Relaxed structures from a DFT study of these cases:
- C on N's site with added H near the interface of Al2O3 on GaN(0001)
- C on N's site near the interface of Al2O3 on GaN(0001)

They can include metastable forms and reference structures, such as a clean host or a free molecule. Learned potentials proposed many of the starting structures, and made any amorphous part.

A periodic cell (Al52CGa75H5N74O79), relaxed in r2SCAN:
286
Lattice="11.4785 0 0 -0.4415 11.47 0 -0.3313 -0.3754 23.6772" pbc="T T T"
N 7.854 5.502 0.036
N 0.789 10.105 0.018
N 8.734 2.463 0.108
N 2.523 4.009 0.073
N 10.943 4.79 0.109
N 6.956 8.559 0.147
N 6.535 0.18 0.229
N 0.332 1.696 0.187
N 4.745 6.268 0.161
N 1.678 7.07 0.233
N 3.902 9.377 0.177
N 10.03 7.836 0.273
N 9.151 10.893 0.28
Ga 5.155 1.492 0.673
Ga 2.154 2.201 0.701
Ga 7.348 3.743 0.674
Ga 2.541 10.634 0.736
Ga 8.296 0.737 0.848
Ga 10.469 3.015 0.765
Ga 4.305 4.477 0.754
Ga 1.214 5.244 0.78
Ga 9.57 6.008 0.795
Ga 6.55 6.755 0.77
Ga 3.481 7.583 0.797
Ga 0.327 8.373 0.791
Ga 5.665 9.835 0.823
Ga 10.962 11.346 0.792
Ga 8.677 9.088 0.88
N 5.182 1.451 2.664
N 2.107 2.209 2.672
N 10.496 2.976 2.717
N 7.389 3.734 2.675
N 4.295 4.503 2.72
N 1.214 5.269 2.713
N 9.608 6.019 2.747
N 6.525 6.794 2.731
N 3.433 7.579 2.726
N 0.32 8.368 2.715
N 2.538 10.63 2.703
N 10.95 11.384 2.735
N 8.286 0.696 2.774
N 8.716 9.096 2.803
N 5.647 9.863 2.759
Ga 3.429 0.943 3.341
Ga 5.631 3.226 3.336
Ga 1.628 7.09 3.304
Ga 6.506 0.193 3.365
Ga 0.348 1.704 3.358
Ga 8.721 2.489 3.368
Ga 2.531 3.986 3.362
Ga 10.939 4.753 3.383
Ga 7.835 5.504 3.358
Ga 4.754 6.292 3.36
Ga 10.051 7.808 3.379
Ga 6.953 8.575 3.405
Ga 3.868 9.363 3.367
Ga 0.792 10.122 3.392
Ga 9.177 10.888 3.394
H 2.474 6.242 4.979
N 6.527 0.193 5.315
N 3.426 0.934 5.301
N 0.347 1.679 5.319
N 8.729 2.46 5.325
N 5.636 3.231 5.298
N 2.523 3.972 5.332
N 10.905 4.709 5.34
N 7.85 5.513 5.311
N 4.769 6.306 5.323
C 1.73 6.976 5.307
N 10.079 7.796 5.333
N 6.979 8.588 5.349
N 3.904 9.396 5.321
N 0.795 10.087 5.339
N 9.191 10.875 5.343
Ga 5.187 1.45 5.949
Ga 4.307 4.506 5.936
Ga 8.293 0.676 5.963
Ga 2.105 2.189 5.976
Ga 10.492 2.932 5.984
Ga 7.403 3.735 5.953
Ga 9.608 6.013 5.965
Ga 6.541 6.793 5.952
Ga 3.491 7.646 6.014
Ga 0.369 8.295 5.977
Ga 8.761 9.083 5.972
Ga 5.662 9.887 5.963
Ga 2.554 10.631 5.974
Ga -0.521 11.369 5.99
Ga 1.146 5.195 6.059
N -0.065 -0.109 7.947
N 8.3 0.66 7.916
N 5.179 1.446 7.898
N 2.1 2.189 7.939
N 10.519 2.937 7.947
N 7.418 3.733 7.905
N 4.314 4.509 7.88
N 9.614 6.01 7.918
N 6.551 6.809 7.899
N 3.453 7.582 7.947
N 0.363 8.296 7.932
N 8.778 9.08 7.923
N 5.645 9.881 7.912
N 2.542 10.621 7.924
N 1.209 5.231 8.011
Ga 8.738 2.441 8.547
Ga 5.638 3.23 8.508
Ga 4.784 6.293 8.504
Ga 6.989 8.611 8.518
Ga 6.52 0.201 8.56
Ga 3.428 0.924 8.587
Ga 0.353 1.657 8.633
Ga 2.579 3.96 8.561
Ga 10.892 4.73 8.606
Ga 7.849 5.522 8.561
Ga 1.69 7.043 8.579
Ga 10.078 7.777 8.584
Ga 3.88 9.374 8.564
Ga 0.801 10.07 8.61
Ga 9.202 10.87 8.577
N 5.636 3.25 10.434
N 4.79 6.314 10.424
N 6.494 0.247 10.507
N 3.404 0.92 10.543
N 8.743 2.445 10.485
N 2.608 3.966 10.519
N 7.82 5.528 10.524
N 10.079 7.745 10.539
N 6.997 8.661 10.451
N 3.863 9.377 10.498
N 9.224 10.88 10.523
N 0.351 1.628 10.63
N 10.875 4.734 10.573
N 1.705 7.022 10.565
N 0.809 10.011 10.577
Ga 1.229 5.208 11.007
Ga 7.397 3.714 11.053
Ga 4.383 4.551 11.079
Ga 6.519 6.864 11.077
Ga 3.497 7.583 11.09
Ga 8.783 9.103 11.09
Ga 5.645 9.92 11.069
Ga 8.287 0.661 11.181
Ga 5.152 1.517 11.172
Ga 2.128 2.205 11.213
Ga 10.477 2.916 11.151
Ga 2.543 10.609 11.214
Ga 9.539 6.015 11.282
Ga 0.347 8.23 11.255
Ga -0.505 11.263 11.296
H 8.324 0.6 12.714
O 1.107 5.027 12.84
O 6.588 7.386 12.839
O 4.794 1.937 12.946
O 7.319 3.368 12.877
O 4.777 4.78 12.921
O 3.884 7.509 12.893
O 9.08 8.963 12.921
O 5.347 9.998 12.884
O 1.834 2.45 13.051
O 10.396 2.999 13.088
O 9.034 6.132 13.138
O -0.243 10.709 13.093
O 2.561 10.84 13.097
O 0.229 7.855 13.165
Al 5.604 3.31 13.746
Al 8.145 7.676 13.666
Al 0.509 3.59 13.793
Al 5.299 8.383 13.81
Al 8.728 2.904 13.888
Al 4.029 6.067 13.921
Al 0.84 6.379 13.938
Al 4.173 10.894 13.938
Al 10.573 9.205 14.069
Al 1.133 11.147 14.307
Al 2.84 2.406 14.533
O 8.648 1.332 14.752
O -0.29 5.236 14.827
O 2.428 6.201 14.763
Al 9.339 5.738 14.916
O 6.967 8.624 14.856
O 5.529 0.474 15.014
O 4.116 3.602 14.996
O 4.251 9.421 14.973
O 5.083 6.858 15.066
O 9.648 7.627 15.103
O 0.412 0.791 15.169
O 3.036 0.753 15.227
O 6.647 2.981 15.229
O 8.975 4.018 15.187
O 0.712 9.633 15.233
O 9.44 10.248 15.216
Al 10.14 0.504 15.367
O 1.355 3.153 15.364
Al 7.019 1.178 15.593
O 7.529 5.945 15.654
Al 7.958 9.645 15.945
Al 6.501 7.321 16.129
Al 7.458 4.225 16.29
Al 4.493 0.847 16.501
Al 2.418 6.498 16.51
Al 0.62 1.977 16.633
Al -0.16 5.067 16.631
O 7.25 11.098 16.56
Al 4.341 3.969 16.725
Al 4.068 9.164 16.663
O 10.32 1.442 16.841
O 2.583 8.223 16.848
O 0.743 6.5 16.903
Al 0.975 9.111 16.89
O 9.729 5.829 16.961
Al 9.62 7.615 17.02
O 7.969 8.275 17.085
O 6.142 1.446 17.209
O 3.809 2.376 17.281
O 5.326 8.061 17.35
O 5.918 4.531 17.367
O 3.226 5.22 17.414
O 10.766 8.908 17.435
O -0.02 3.556 17.508
O 3.972 10.759 17.459
O 8.499 3.824 17.774
Al 9.557 2.464 18.026
Al 7.141 0.375 18.08
O 1.5 1.398 18.114
O 1.553 9.866 18.473
Al 9.055 5.365 18.695
O 8.487 1.197 18.761
Al 3.299 2.329 18.971
O 9.692 7.229 19.002
Al 5.066 7.684 19.064
Al 10.261 9.309 19.116
Al 1.524 -0.012 19.205
Al 5.887 4.645 19.196
O 2.129 3.683 19.345
O 8.671 10.129 19.348
O 5.899 10.803 19.252
O -0.638 11.025 19.311
Al 0.305 3.473 19.384
O 10.701 4.964 19.449
Al 2.922 5.327 19.372
O 4.642 6.018 19.421
O 3.741 8.82 19.423
Al 4.085 10.662 19.358
O 10.559 2.201 19.504
O 1.67 6.649 19.458
O 3.39 0.613 19.595
Al 1.938 8.454 19.647
Al 9.855 0.507 19.679
O 4.803 3.278 19.668
O 7.528 5.215 19.701
Al -0.199 6.672 19.812
O 6.492 8.101 19.936
Al 7.104 9.694 19.865
O 0.109 8.51 20.075
O 1.575 -0.267 21.132
O 6.721 2.085 21.344
O 0.53 3.628 21.307
O 3.038 5.141 21.298
O 3.973 10.632 21.32
O 9.314 0.634 21.411
O 3.399 2.293 21.546
O 5.799 4.774 21.527
O 2.033 8.662 21.465
Al 5.232 2.945 21.555
O 8.951 3.859 21.572
Al 7.594 5.135 21.647
O 10.776 6.324 21.551
O 7.232 9.764 21.635
Al 3.16 0.466 21.675
O 8.008 6.923 21.718
O 4.821 7.647 21.738
O 10.015 9.268 21.728
Al 0.468 9.604 21.753
Al 8.337 2.136 21.896
Al 2.229 3.648 21.863
Al 10.597 4.523 21.905
Al 6.622 8.074 21.886
Al 4.472 5.9 21.977
Al 3.66 9.013 22.002
Al 9.616 7.53 22.127
Al 8.756 10.483 22.14
H -0.019 1.301 22.843
H 6.238 -0.222 22.885
H 1.348 6.717 22.889
N 3.088 0.52 23.649
N 5.253 2.873 23.651

A periodic cell (Al52CGa75H5N74O79, charge +2, net moment 2 μB), relaxed in r2SCAN:
286
Lattice="11.4785 0 0 -0.4415 11.47 0 -0.3313 -0.3754 23.6772" pbc="T T T"
N 7.851 5.495 0.045
N 0.79 10.083 0.041
N 8.729 2.454 0.105
N 2.523 3.998 0.069
N 10.939 4.781 0.106
N 6.531 0.165 0.231
N 0.329 1.683 0.18
N 4.74 6.262 0.181
N 6.955 8.55 0.157
N 3.896 9.356 0.196
N 1.676 7.056 0.253
N 10.035 7.83 0.295
N 9.147 10.887 0.282
Ga 5.153 1.479 0.659
Ga 2.152 2.188 0.679
Ga 10.466 3.003 0.745
Ga 7.347 3.734 0.661
Ga 4.305 4.462 0.741
Ga 2.539 10.623 0.738
Ga 8.291 0.729 0.837
Ga 1.211 5.228 0.762
Ga 9.568 6 0.787
Ga 6.549 6.747 0.769
Ga 3.471 7.568 0.811
Ga 0.332 8.354 0.814
Ga 5.661 9.823 0.822
Ga 10.958 11.334 0.783
Ga 8.675 9.085 0.876
N 5.183 1.435 2.66
N 2.108 2.191 2.66
N 10.497 2.96 2.707
N 7.396 3.723 2.671
N 4.306 4.486 2.718
N 1.217 5.236 2.715
N 9.612 6.012 2.748
N 6.527 6.783 2.74
N 2.538 10.613 2.716
N 10.95 11.369 2.733
N 8.283 0.686 2.771
N 3.428 7.552 2.778
N 0.346 8.324 2.766
N 8.718 9.09 2.806
N 5.64 9.848 2.767
Ga 3.432 0.932 3.326
Ga 0.351 1.692 3.341
Ga 5.645 3.204 3.314
Ga 2.547 3.96 3.33
Ga 7.843 5.489 3.345
Ga 6.506 0.181 3.356
Ga 8.725 2.477 3.354
Ga 10.931 4.732 3.361
Ga 4.766 6.263 3.359
Ga 1.643 7.004 3.352
Ga 10.047 7.799 3.38
Ga 6.954 8.567 3.397
Ga 3.865 9.354 3.38
Ga 0.791 10.11 3.389
Ga 9.176 10.883 3.386
N 6.525 0.184 5.31
N 3.427 0.938 5.292
N 0.348 1.695 5.307
N 8.743 2.465 5.317
N 5.655 3.214 5.283
N 2.551 3.964 5.3
N 10.939 4.732 5.324
N 7.869 5.505 5.303
N 4.796 6.279 5.334
N 10.05 7.815 5.336
N 6.969 8.589 5.348
N 3.886 9.368 5.347
N 0.776 10.127 5.339
N 9.184 10.883 5.341
C 1.703 7.076 5.389
Ga 5.189 1.441 5.936
Ga 7.414 3.732 5.942
Ga 4.325 4.48 5.891
Ga 6.572 6.792 5.928
Ga 11.375 -0.068 5.995
Ga 8.288 0.685 5.958
Ga 2.099 2.186 5.969
Ga 10.5 2.951 5.975
Ga 1.216 5.2 5.961
Ga 9.624 6.025 5.955
Ga 3.497 7.573 5.973
Ga 0.311 8.364 5.997
Ga 8.737 9.105 5.977
Ga 5.651 9.884 5.959
Ga 2.537 10.64 5.965
N 4.323 4.442 7.841
N -0.085 -0.081 7.947
N 8.298 0.672 7.911
N 5.175 1.423 7.885
N 2.086 2.224 7.928
N 10.523 2.958 7.933
N 7.424 3.736 7.897
N 1.226 5.276 7.938
N 9.638 6.027 7.906
N 6.605 6.805 7.879
N 0.308 8.349 7.95
N 8.75 9.098 7.924
N 5.634 9.887 7.907
N 2.495 10.688 7.912
N 3.353 7.686 7.971
Ga 8.749 2.447 8.548
Ga 5.667 3.166 8.507
Ga 5.037 6.022 8.525
Ga 6.973 8.625 8.535
Ga 6.53 0.205 8.566
Ga 3.411 0.972 8.592
Ga 0.346 1.677 8.64
Ga 2.569 3.985 8.552
Ga 10.91 4.744 8.585
Ga 7.913 5.504 8.569
Ga 1.587 7.074 8.596
Ga 10.039 7.799 8.602
Ga 3.853 9.533 8.56
Ga 0.773 10.113 8.633
Ga 9.191 10.884 8.59
H 3.874 7.43 8.813
N 5.635 3.26 10.422
N 4.787 6.323 10.383
N 6.49 0.257 10.506
N 3.398 0.938 10.538
N 8.745 2.455 10.479
N 2.599 3.988 10.5
N 10.88 4.749 10.549
N 7.821 5.535 10.519
N 10.066 7.757 10.546
N 6.986 8.671 10.455
N 3.852 9.395 10.482
N 9.218 10.89 10.53
N 0.346 1.642 10.626
N 1.691 7.039 10.558
N 0.799 10.028 10.585
Ga 1.222 5.224 11.023
Ga 7.398 3.719 11.06
Ga 4.371 4.545 11.091
Ga 6.529 6.877 11.094
Ga 3.477 7.607 11.108
Ga 8.772 9.119 11.114
Ga 5.638 9.934 11.083
Ga 8.283 0.676 11.19
Ga 5.148 1.525 11.181
Ga 2.12 2.22 11.218
Ga 10.477 2.933 11.158
Ga 2.53 10.63 11.229
Ga 9.542 6.024 11.299
Ga 0.329 8.251 11.279
Ga -0.515 11.282 11.32
H 8.316 0.608 12.721
O 1.103 5.046 12.842
O 6.598 7.391 12.844
O 4.78 1.963 12.937
O 7.318 3.369 12.872
O 4.791 4.795 12.902
O 3.901 7.501 12.878
O 9.081 8.968 12.93
O 5.333 10.002 12.885
O 1.835 2.472 13.041
O 10.394 3.016 13.08
O 9.043 6.131 13.137
O -0.245 10.72 13.101
O 2.556 10.836 13.095
O 0.228 7.86 13.164
Al 8.156 7.677 13.689
Al 5.608 3.317 13.753
Al 0.505 3.608 13.807
Al 5.309 8.391 13.826
Al 8.725 2.908 13.897
Al 4.037 6.065 13.927
Al 0.841 6.392 13.958
Al 4.161 10.899 13.955
Al 10.573 9.214 14.095
Al 1.134 11.145 14.329
Al 2.845 2.409 14.525
O 8.655 1.331 14.747
O -0.282 5.229 14.831
O 2.439 6.208 14.757
Al 9.346 5.736 14.929
O 6.968 8.631 14.859
O 5.537 0.484 15.006
O 4.119 3.624 14.981
O 4.252 9.424 14.977
O 5.091 6.866 15.059
O 9.644 7.629 15.102
O 3.052 0.745 15.205
O 0.422 0.787 15.197
O 6.655 2.984 15.222
O 8.976 4.021 15.19
O 0.705 9.618 15.233
O 9.441 10.257 15.226
Al 10.147 0.515 15.385
O 1.367 3.15 15.356
Al 7.027 1.178 15.595
O 7.534 5.953 15.649
Al 7.959 9.652 15.954
Al 6.505 7.326 16.138
Al 7.455 4.232 16.289
Al 4.503 0.851 16.501
Al 2.431 6.514 16.505
Al 0.627 2.002 16.647
Al -0.141 5.099 16.642
O 7.251 11.105 16.566
Al 4.33 3.977 16.72
Al 4.077 9.174 16.671
O 10.321 1.491 16.838
O 0.738 6.57 16.845
O 2.602 8.23 16.85
Al 0.968 9.068 16.89
O 9.737 5.831 16.963
Al 9.613 7.615 17.034
O 7.964 8.278 17.088
O 6.144 1.455 17.207
O 3.802 2.378 17.263
O 5.909 4.54 17.355
O 3.205 5.219 17.413
O 5.328 8.062 17.354
O 10.752 8.913 17.437
O 0.041 3.598 17.518
O 3.978 10.768 17.464
O 8.49 3.834 17.777
Al 9.522 2.46 18.04
Al 7.128 0.373 18.085
O 1.515 1.412 18.131
O 1.545 9.851 18.471
Al 9.049 5.367 18.705
O 8.478 1.187 18.77
Al 3.273 2.316 18.95
O 9.686 7.22 19.006
Al 5.064 7.68 19.067
Al 10.267 9.323 19.115
Al 1.528 -0.022 19.203
Al 5.877 4.641 19.182
O 5.898 10.797 19.259
O -0.636 11.037 19.302
Al 0.303 3.475 19.385
O 2.132 3.681 19.377
Al 2.914 5.328 19.377
O 4.635 6.014 19.422
O 1.652 6.646 19.445
O 3.739 8.816 19.435
O 8.677 10.128 19.375
Al 4.086 10.656 19.366
O 10.548 2.21 19.496
O 10.687 4.96 19.479
O 3.388 0.604 19.606
Al 1.933 8.449 19.65
Al 9.855 0.51 19.685
O 4.797 3.272 19.659
O 7.514 5.213 19.706
Al -0.211 6.675 19.828
O 6.488 8.095 19.946
Al 7.104 9.689 19.871
O 0.1 8.513 20.084
O 1.572 -0.285 21.14
O 6.713 2.073 21.347
O 0.522 3.612 21.316
O 3.026 5.15 21.31
O 3.972 10.62 21.335
O 9.319 0.635 21.418
Al 5.224 2.936 21.53
O 5.789 4.766 21.545
O 2.028 8.64 21.477
O 3.403 2.284 21.56
O 8.939 3.856 21.578
Al 7.584 5.13 21.637
O 10.78 6.327 21.57
O 7.229 9.758 21.645
Al 3.159 0.456 21.666
O 8.01 6.917 21.734
Al 2.227 3.64 21.842
O 4.821 7.639 21.756
O 10.019 9.264 21.754
Al 0.466 9.588 21.758
Al 8.331 2.131 21.888
Al 10.59 4.519 21.886
Al 6.621 8.067 21.885
Al 4.466 5.895 21.984
Al 3.654 8.999 22.006
Al 9.617 7.528 22.14
Al 8.755 10.479 22.135
H -0.024 1.285 22.835
H 6.234 -0.244 22.886
H 1.35 6.718 22.909
N 3.086 0.503 23.652
N 5.254 2.86 23.657

A periodic cell (Al52CGa75H5N74O79, charge +2, net moment 2 μB), relaxed in r2SCAN:
286
Lattice="11.4785 0 0 -0.4415 11.47 0 -0.3313 -0.3754 23.6772" pbc="T T T"
N 7.859 5.497 0.046
N 0.796 10.097 0.027
N 8.729 2.456 0.103
N 2.524 3.997 0.064
N 10.944 4.782 0.106
N 6.538 0.178 0.22
N 0.331 1.689 0.175
N 4.749 6.261 0.164
N 6.967 8.55 0.153
N 3.912 9.377 0.168
N 1.685 7.06 0.272
N 10.044 7.831 0.296
N 9.149 10.887 0.281
Ga 5.158 1.486 0.658
Ga 2.156 2.182 0.673
Ga 10.462 3.003 0.742
Ga 7.349 3.737 0.662
Ga 4.306 4.466 0.733
Ga 1.218 5.229 0.743
Ga 2.548 10.629 0.72
Ga 8.296 0.733 0.836
Ga 9.575 6.001 0.789
Ga 6.555 6.749 0.763
Ga 3.498 7.588 0.767
Ga 0.338 8.373 0.794
Ga 5.679 9.835 0.797
Ga 10.958 11.343 0.772
Ga 8.685 9.084 0.879
N 5.186 1.444 2.662
N 2.109 2.139 2.654
N 10.464 2.931 2.702
N 7.393 3.731 2.676
N 4.294 4.489 2.711
N 1.159 5.001 2.689
N 6.524 6.787 2.735
N 3.508 7.62 2.708
N 0.334 8.405 2.734
N 5.689 9.875 2.746
N 2.546 10.609 2.705
N 10.929 11.396 2.724
N 8.283 0.684 2.769
N 9.616 6.015 2.754
N 8.734 9.083 2.812
Ga 3.444 0.917 3.335
Ga 5.643 3.217 3.324
H 1.373 5.76 3.329
Ga 6.516 0.201 3.36
Ga 0.338 1.701 3.351
Ga 8.702 2.467 3.365
Ga 2.591 3.856 3.362
Ga 10.845 4.675 3.393
Ga 7.833 5.5 3.353
Ga 4.76 6.267 3.35
Ga 10.065 7.798 3.392
Ga 6.967 8.565 3.397
Ga 3.941 9.421 3.356
Ga 0.773 10.2 3.399
Ga 9.168 10.883 3.392
Ga 1.816 7.546 3.489
N 6.516 0.186 5.315
N 3.425 0.929 5.3
N 0.339 1.694 5.315
N 8.731 2.465 5.327
N 5.639 3.227 5.291
N 2.542 3.946 5.314
N 10.921 4.726 5.339
N 7.846 5.517 5.312
N 4.746 6.29 5.309
C 1.634 7.032 5.323
N 10.071 7.806 5.346
N 6.967 8.585 5.347
N 3.878 9.37 5.318
N 0.773 10.134 5.348
N 9.18 10.88 5.347
Ga 5.182 1.451 5.948
Ga 4.304 4.49 5.93
Ga 11.373 -0.068 6.007
Ga 8.282 0.683 5.967
Ga 2.096 2.178 5.986
Ga 10.493 2.946 5.995
Ga 7.401 3.736 5.954
Ga 1.219 5.226 5.99
Ga 9.611 6.02 5.977
Ga 6.539 6.796 5.957
Ga 3.491 7.6 5.999
Ga 0.33 8.368 6.048
Ga 8.742 9.099 5.983
Ga 5.652 9.884 5.969
Ga 2.541 10.636 5.983
N 8.292 0.662 7.92
N 5.173 1.445 7.893
N 2.092 2.189 7.942
N 10.514 2.943 7.95
N 7.414 3.733 7.903
N 4.308 4.505 7.87
N 9.606 6.016 7.923
N 6.536 6.807 7.895
N 3.426 7.572 7.921
N 8.76 9.085 7.93
N 5.628 9.876 7.911
N 2.527 10.624 7.928
N -0.08 -0.098 7.959
N 1.211 5.241 7.964
N 0.333 8.323 7.979
Ga 5.634 3.228 8.509
Ga 4.772 6.282 8.506
Ga 6.973 8.608 8.53
Ga 6.509 0.202 8.561
Ga 3.424 0.926 8.595
Ga 8.733 2.446 8.552
Ga 2.57 3.967 8.557
Ga 10.901 4.739 8.597
Ga 7.842 5.519 8.57
Ga 1.665 7.042 8.587
Ga 10.053 7.779 8.613
Ga 3.861 9.372 8.561
Ga 0.788 10.09 8.645
Ga 9.19 10.874 8.592
Ga 0.347 1.665 8.652
N 5.632 3.247 10.428
N 4.781 6.313 10.419
N 6.491 0.242 10.504
N 3.399 0.917 10.542
N 8.741 2.438 10.487
N 2.603 3.967 10.51
N 7.814 5.526 10.525
N 6.988 8.659 10.453
N 3.853 9.37 10.487
N 9.223 10.873 10.537
N 0.346 1.628 10.636
N 10.873 4.737 10.562
N 1.696 7.023 10.56
N 10.066 7.743 10.555
N 0.802 10.013 10.596
Ga 1.222 5.209 11.019
Ga 7.39 3.715 11.059
Ga 4.377 4.549 11.085
Ga 6.51 6.861 11.092
Ga 3.486 7.582 11.102
Ga 8.767 9.101 11.118
Ga 5.633 9.917 11.079
Ga 8.275 0.664 11.178
Ga 5.144 1.519 11.178
Ga 2.124 2.208 11.223
Ga 10.474 2.924 11.165
Ga 2.536 10.608 11.232
Ga 9.532 6.01 11.302
Ga 0.336 8.229 11.277
Ga -0.511 11.271 11.331
H 8.337 0.559 12.717
O 1.105 5.032 12.842
O 6.592 7.39 12.843
O 4.789 1.936 12.941
O 7.32 3.352 12.871
O 4.789 4.779 12.914
O 3.892 7.507 12.891
O 9.08 8.959 12.933
O 5.335 10.005 12.883
O 1.835 2.453 13.048
O 10.395 3.005 13.087
O 9.037 6.124 13.144
O -0.247 10.712 13.11
O 2.555 10.826 13.097
O 0.229 7.848 13.165
Al 8.147 7.669 13.688
Al 5.606 3.302 13.753
Al 0.51 3.597 13.806
Al 5.302 8.391 13.822
Al 8.725 2.909 13.901
Al 4.043 6.065 13.922
Al 0.849 6.38 13.954
Al 4.162 10.906 13.953
Al 10.575 9.197 14.098
Al 1.139 11.131 14.333
Al 2.844 2.395 14.531
O 8.657 1.317 14.725
O -0.278 5.227 14.834
O 2.444 6.191 14.758
Al 9.351 5.734 14.929
O 6.968 8.628 14.86
O 5.543 0.479 15.011
O 4.125 3.594 14.989
O 4.256 9.428 14.976
O 5.09 6.862 15.067
O 9.649 7.626 15.105
O 3.059 0.731 15.207
O 0.43 0.774 15.205
O 6.668 2.978 15.22
O 8.981 4.019 15.195
O 0.709 9.602 15.233
O 9.445 10.25 15.226
Al 10.152 0.508 15.377
O 1.368 3.142 15.358
Al 7.032 1.174 15.593
O 7.539 5.952 15.655
Al 7.961 9.649 15.952
Al 6.506 7.324 16.138
Al 7.458 4.23 16.29
Al 4.509 0.847 16.502
Al 2.442 6.508 16.501
Al 0.626 2 16.647
Al -0.133 5.101 16.641
O 7.26 11.107 16.564
Al 4.333 3.967 16.721
Al 4.083 9.172 16.668
O 10.314 1.501 16.823
O 0.748 6.573 16.846
O 2.613 8.223 16.853
Al 0.972 9.049 16.888
O 9.744 5.83 16.969
Al 9.614 7.614 17.032
O 7.967 8.278 17.091
O 6.15 1.454 17.207
O 3.805 2.37 17.269
O 5.911 4.535 17.354
O 3.21 5.212 17.415
O 5.333 8.063 17.357
O 10.755 8.908 17.438
O 0.046 3.601 17.52
O 3.984 10.764 17.465
O 8.492 3.834 17.779
Al 9.522 2.459 18.039
Al 7.134 0.372 18.083
O 1.51 1.412 18.131
O 1.549 9.845 18.468
Al 9.055 5.367 18.706
O 8.483 1.184 18.769
Al 3.28 2.316 18.955
O 9.691 7.219 19.013
Al 5.07 7.679 19.067
Al 10.27 9.319 19.114
Al 1.532 -0.025 19.195
Al 5.883 4.639 19.18
O 5.904 10.794 19.255
O -0.632 11.033 19.3
Al 0.307 3.47 19.383
O 2.137 3.678 19.382
Al 2.918 5.326 19.373
O 4.64 6.013 19.425
O 1.655 6.644 19.446
O 3.746 8.815 19.444
O 8.682 10.127 19.375
Al 4.092 10.658 19.361
O 10.551 2.207 19.492
O 10.689 4.956 19.489
O 3.39 0.604 19.599
Al 1.937 8.447 19.647
Al 9.86 0.507 19.684
O 4.803 3.272 19.659
O 7.52 5.213 19.705
Al -0.206 6.673 19.83
O 6.498 8.091 19.942
Al 7.109 9.686 19.866
O 0.105 8.513 20.086
O 1.578 -0.281 21.133
O 6.715 2.066 21.345
O 0.525 3.606 21.316
O 3.03 5.15 21.308
O 3.982 10.63 21.323
O 9.323 0.634 21.418
Al 5.231 2.935 21.528
O 5.798 4.762 21.54
O 2.034 8.643 21.474
O 3.41 2.285 21.554
O 8.942 3.853 21.577
Al 7.591 5.129 21.634
O 10.791 6.327 21.575
O 7.231 9.758 21.641
Al 3.165 0.458 21.657
O 8.019 6.914 21.733
Al 0.471 9.593 21.747
Al 2.232 3.638 21.833
O 4.831 7.639 21.75
O 10.022 9.263 21.754
Al 8.333 2.128 21.886
Al 10.593 4.517 21.88
Al 6.63 8.066 21.88
Al 4.476 5.893 21.969
Al 3.667 9.007 21.981
Al 9.623 7.528 22.139
Al 8.756 10.477 22.133
H -0.023 1.297 22.83
H 6.24 -0.217 22.875
H 1.343 6.701 22.926
N 3.094 0.51 23.643
N 5.257 2.865 23.655
